First-principles data

* B1 Rh6 Zn2 (Fm-3m): r²SCAN interband imaginary permittivity ε″ at 0.5 eV 179, interband imaginary permittivity ε″ at 0.75 eV 92, interband imaginary permittivity ε″ at 1 eV 63, interband imaginary permittivity ε″ at 1.25 eV 37, interband imaginary permittivity ε″ at 1.5 eV 28, interband imaginary permittivity ε″ at 2 eV 15
* La2 Rh1 (Pnma): r²SCAN interband imaginary permittivity ε″ at 3 eV 15, interband imaginary permittivity ε″ at 5 eV 7.4
* Ru2 Sb1 Zn1 (Fm-3m): r²SCAN interband imaginary permittivity ε″ at 3 eV 12, interband imaginary permittivity ε″ at 5 eV 6.0
* La2 P4 Pd3 Pt1 (P-4m2): r²SCAN interband imaginary permittivity ε″ at 0.5 eV 53, interband imaginary permittivity ε″ at 0.75 eV 44, interband imaginary permittivity ε″ at 1 eV 35, interband imaginary permittivity ε″ at 1.25 eV 18, interband imaginary permittivity ε″ at 1.5 eV 12, interband imaginary permittivity ε″ at 2 eV 13
* YSc2As3 (Immm): r²SCAN interband imaginary permittivity ε″ at 0.5 eV 2.6, interband imaginary permittivity ε″ at 0.75 eV 0.41, interband imaginary permittivity ε″ at 1 eV 3.1, interband imaginary permittivity ε″ at 1.25 eV 16, interband imaginary permittivity ε″ at 1.5 eV 15, interband imaginary permittivity ε″ at 2 eV 13
* Ru (R-3m): r²SCAN interband imaginary permittivity ε″ at 0.5 eV 136, interband imaginary permittivity ε″ at 0.75 eV 70, interband imaginary permittivity ε″ at 1 eV 67, interband imaginary permittivity ε″ at 1.25 eV 54, interband imaginary permittivity ε″ at 1.5 eV 55, interband imaginary permittivity ε″ at 2 eV 60
* Au1 Sc2 Si2 (C2/m): r²SCAN interband imaginary permittivity ε″ at 3 eV 13, interband imaginary permittivity ε″ at 5 eV 11
* Cu1 Ti5 (P-62m): r²SCAN interband imaginary permittivity ε″ at 3 eV 15, interband imaginary permittivity ε″ at 5 eV 7.2